- triclinic C₁₀H₁₀Cl₂N₂ (P1̄, No. 2): r2SCAN+rVV10 bulk modulus B_0 11 GPa
- triclinic C₁₅H₁₉NO (P1̄, No. 2): r2SCAN+SOC spin splitting ΔE_VB 0.00 meV, valence-band linear Rashba/Dresselhaus spin-splitting coefficient 0.00 eV Å, conduction band spin-splitting energy 0.00 meV, conduction-band spin-splitting constant α 0.00 eV Å
- PbF2 (Fm-3m): r2SCAN shifted to the HSE06 gap+SOC lowest photon energy with direct absorption coefficient α_dir ≥ 10 μm⁻¹ 5.57 eV, direct absorption coefficient at 589 nm 0.00 per μm, photovoltaic efficiency limit of a 0.5 μm film from direct optical transitions 0.0 %
- tetragonal Al1 Sn4 Sr2 Zn3 (P4̄m2, No. 115): DFT (r2SCAN) plasma energy 4.58 eV, Fermi velocity v_F (rms) 9.87 ×10⁵ m/s, ρλ 26.5 ×10⁻¹⁶ Ω m², minimum plasma frequency 0.83 eV, largest principal value of ω_p 5.58 eV, ρλ product along the best axis 18.0 ×10⁻¹⁶ Ω m²
- triclinic Ni4 Pt5 (P1, No. 1): DFT (r2SCAN) volume scaling exponent of the magnetic moment 0.71, K 221 GPa
- monoclinic Ge1 S2 Sr1 (Pm, No. 6): DFT (r2SCAN) avg. Bader charge (Sr) 1.53 e, avg. Bader charge (Ge) 0.74 e, avg. Bader charge (S) -1.13 e
- triclinic C₁₆H₁₃Cl₅CoN₄ (P1̄, No. 2): r2SCAN+rVV10 electron occupation of the 1s subshell per hydrogen atom 0.6, VBM-referenced center of mass of the occupied H 1s partial DOS -7.33 eV, electron occupation of the 3p subshell per chlorine atom 5.7, VBM-referenced center of mass of the occupied Cl 3p partial DOS -2.30 eV
- Pd8Ga2P (P4/mmm): DFT (r2SCAN) average interband contribution to Im(ε) in the 800–2500 nm range 37
- triclinic Ag1 Ba1 Cl6 Cu2 (P1̄, No. 2): hybrid DFT (HSE06) largest sphere-integrated Cu moment magnitude 0.55 μ_B
- monoclinic Cs1 Hf1 Rb1 Te3 (C2/c, No. 15): r2SCAN+rVV10 Hf–Te nearest-neighbor distance 2.73 Å, Rb–Te nearest-neighbor distance 3.44 Å, Cs–Te nearest-neighbor distance 3.88 Å
- Cs3CeAc3Te8 (R-3m): r2SCAN+rVV10 Ce–Te nearest-neighbor distance 3.12 Å, Ac–Te nearest-neighbor distance 3.32 Å, Cs–Te nearest-neighbor distance 3.82 Å
- monoclinic F12 Mg1 Rb2 V3 (C2/m, No. 12): r2SCAN+U saturation magnetization 0.29 T, spin polarization P at the Fermi energy 100 %